Calculations on H$_4$NiO$_2$I$_2$ (Pmna, no. 53) (at p = 2.5 GPa) with GW (G₀W₀@r²SCAN) yield a calculated energy band gap of 3.1 eV.
With HISS, we obtain for C$_{12}$H$_{10}$N$_2$Te$_2$ (P1, no. 1) (at p = 1.5 GPa) a calculated energy band gap of 2.6 eV.
Calculations on Pd8Sn3 (C2/m) (+1.5% uniaxial strain along [100]) with r²SCAN+D3(BJ)-ATM yield a calculated energy band gap of 0.0 eV.
With HSE03, we obtain for Ba$_2$MnO$_3$ (P$\bar{3}$m1, no. 164) (at p = 8 GPa) a calculated energy band gap of 2.0 eV.
With revTPSS, we obtain for MgAu$_2$Ga (Fm$\bar{3}$m, no. 225) (at the lattice parameters of MgAu$_2$Al) a calculated energy band gap of 0.0 eV.
With B3PW91, we obtain for TiSnS$_4$ (I$\bar{4}$, no. 82) a calculated energy band gap of 2.3 eV.
Calculations on TlNiAlF$_6$ (P312, no. 149) (under biaxial strain of +3.6% in the (0001) plane) with GW (G₀W₀@r²SCAN) (remark: doubtful: the step to a band edge, which was taken from another method's bands, may not hold here) yield a calculated energy band gap of 7.8 eV.
With HISS, we obtain for MgCrCo$_2$B$_4$ (Pmmm, no. 47) a calculated energy band gap of 0.0 eV.
Calculations on YCr$_2$Si$_2$ (I4/mmm, no. 139) (under biaxial strain of -1% in the (001) plane) with TM yield a calculated energy band gap of 0.0 eV.
With HSE12s, we obtain for CH$_2$As$_4$ (P1, no. 1) a calculated energy band gap of 1.4 eV.
With N12-SX, we obtain for AgHg$_2$GaS$_4$ (I$\bar{4}$2m, no. 121) a calculated energy band gap of 1.2 eV.
With HSE06, we obtain for MgCdBe$_2$S$_4$ (P3m1, no. 156) a calculated energy band gap of 3.3 eV.
Calculations on C$_7$H$_3$ClN$_2$O$_2$ (P$\bar{1}$, no. 2) (under biaxial strain of +2.25% in the (001) plane) with DD-RSH-CAM yield a calculated energy band gap of 5.9 eV.
Calculations on MgZnGeSiAs$_4$ (I$\bar{4}$, no. 82) (-1.2% uniaxial deformation along [110]) with HSE06 yield a calculated energy band gap of 1.8 eV.
Calculations on MnRhCoSi (F$\bar{4}$3m, no. 216) (under biaxial strain of -3% in the (001) plane, other dimensions fixed) with HSE12 yield a calculated energy band gap of 0.0 eV.
Calculations on MgCuP (P4/nmm, no. 129) with r²SCAN yield a calculated energy band gap of 0.4 eV.
Calculations on TaCo$_4$Cu (F$\bar{4}$3m, no. 216) (under biaxial strain of +4.5% in the (001) plane, other dimensions fixed) with PBEsol yield a calculated energy band gap of 0.0 eV.
Calculations on Re$_3$Ir (Pm$\bar{3}$m, no. 221) (under biaxial strain of +2% in the (001) plane) with HSE06 yield a calculated energy band gap of 0.0 eV.
With revPBE0, we obtain for Ge$_3$H$_{12}$AlN (R3m, no. 160) a calculated energy band gap of 6.2 eV.
With TM, we obtain for AuAgPdSn (Ama2, no. 40) (at the lattice parameters of AuCuPdSn) a calculated energy band gap of 0.0 eV.
With HSE06, we obtain for Sn$_3$GeSi$_2$ (I$\bar{4}$m2, no. 119) a calculated energy band gap of 0.9 eV.
With LDA, we obtain for InAl$_2$As$_3$ (Imm2, no. 44) a calculated energy band gap of 0.9 eV.
With rev-vdW-DF2, we obtain for Hf2SnSe6 (C2/m) a calculated energy band gap of 0.2 eV.
With vdW-DF-C09, we obtain for Al7P4As3 (R3m) a calculated energy band gap of 1.2 eV.